{"compound": "Rb2MgCl4", "space_group": "I4/mmm", "method": "r²SCAN+rVV10", "ΔE_f [eV per atom]": -2.3}
{"compound": "Ti3Pd4Zn4", "space_group": "Immm", "method": "r²SCAN", "ΔE_f [eV per atom]": -0.5}
{"compound": "InAsTe3", "space_group": "R3m", "method": "r²SCAN+rVV10", "ΔE_f [eV per atom]": -0.2}
{"compound": "ReO3-type uranium trioxide", "method": "r²SCAN+U", "ΔE_f [eV per atom]": -3.1, "experiment": "formation enthalpy = -1213.5 kJ/mol (δ, ReO3 structure, 298 K)"}
{"compound": "Hf6Ni7Ga16", "space_group": "Fm-3m", "method": "r²SCAN", "ΔE_f [eV per atom]": -0.5}
{"compound": "perovskite dysprosium orthogallate", "method": "r²SCAN", "ΔE_f [eV per atom]": -3.0}
{"compound": "Ca2DyPd3", "space_group": "Cmmm", "method": "r²SCAN", "ΔE_f [eV per atom]": -0.8}
{"compound": "BiScTe3", "space_group": "R3m", "method": "r²SCAN+rVV10", "ΔE_f [eV per atom]": -0.8}
{"compound": "FeB2O4", "space_group": "P-1", "method": "r²SCAN+U", "ΔE_f [eV per atom]": -2.3}
{"compound": "CeAgSb2", "space_group": "P4/nmm", "method": "r²SCAN", "ΔE_f [eV per atom]": -0.8}
{"compound": "Sr5Bi3O12", "space_group": "P-1", "method": "r²SCAN", "ΔE_f [eV per atom]": -2.1}
{"compound": "PrIr2Si", "space_group": "I41/amd", "method": "r²SCAN", "ΔE_f [eV per atom]": -1.1}
{"compound": "rutile SnO2", "space_group": "P42/mnm", "method": "r²SCAN+rVV10", "ΔE_f [eV per atom]": -1.9, "experiment": "formation enthalpy = -138.8 kcal/mol (rutile)"}
{"compound": "BaSr11V24O72", "space_group": "Pm", "method": "r²SCAN", "ΔE_f [eV per atom]": -2.8}
{"compound": "hexagonal perovskite Ba5Ta4O15", "method": "LDA", "ΔE_f [eV per atom]": -3.4}
{"compound": "Lu24Cu23InO72", "space_group": "P-1", "method": "r²SCAN+U", "ΔE_f [eV per atom]": -2.3}
{"compound": "BiScS3", "space_group": "Pnma", "method": "r²SCAN+rVV10", "ΔE_f [eV per atom]": -1.3}
{"compound": "Ti16Ge24Si8F", "space_group": "P1", "system": "treated as non-magnetic", "method": "r²SCAN", "ΔE_f [eV per atom]": -0.4}
{"compound": "CuMg2InSe4", "space_group": "Pmn21", "method": "HSE", "ΔE_f [eV per atom]": -1.0}
{"compound": "ε-Cu3Sn", "space_group": "Pmmn", "method": "r²SCAN+rVV10", "ΔE_f [eV per atom]": 0.0, "experiment": "formation enthalpy = -32.8 kJ/mol (orthorhombic Cu3Ti type)"}
{"compound": "Sr7PbTa16O48", "space_group": "Cm", "method": "r²SCANh", "ΔE_f [eV per atom]": -3.2}
{"compound": "AgCuCdSiS4", "space_group": "I-4", "method": "r²SCAN", "ΔE_f [eV per atom]": -0.6}
{"compound": "Zr8GeSi7O32", "space_group": "I-4", "method": "PBE0", "ΔE_f [eV per atom]": -3.2}
{"compound": "RbLuW2O8", "space_group": "P-3m1", "method": "r²SCAN", "ΔE_f [eV per atom]": -2.7}
{"compound": "PdPt2Te6", "space_group": "P-31m", "method": "r²SCAN+rVV10", "ΔE_f [eV per atom]": -0.4}
{"compound": "MgZn2O3", "space_group": "Cmc21", "method": "HSEsol", "ΔE_f [eV per atom]": -2.0}
{"compound": "Sr8Y3Cu8GaNb4O32", "space_group": "Imm2", "method": "r²SCAN", "ΔE_f [eV per atom]": -2.5}
{"compound": "CuInSnSe4", "space_group": "I-4", "method": "r²SCANh", "ΔE_f [eV per atom]": -0.5}
{"compound": "Y3Pd12Bi", "space_group": "P4/mmm", "method": "r²SCAN", "ΔE_f [eV per atom]": -0.7}
{"compound": "Zr6PdZn", "space_group": "I4/mmm", "method": "r²SCAN", "ΔE_f [eV per atom]": -0.2}
{"compound": "Y4BeI5", "space_group": "C2/m", "method": "r²SCAN+rVV10", "ΔE_f [eV per atom]": -1.2}
{"compound": "paraelectric SbSI", "space_group": "Pnma", "method": "r²SCAN+rVV10", "ΔE_f [eV per atom]": -0.4, "experiment": "SbSI (phase not stated): formation enthalpy = -25.4 kcal/mol, or -0.367 eV/atom (vapour pressure measurement)"}